DFT results

Formula	System	Method	Midgap formation energy [eV]
antifluorite beryllium carbide	lithium dopant on a beryllium site, under the most favorable growth conditions for the defect	r²SCAN with HSE06 band edges	0.51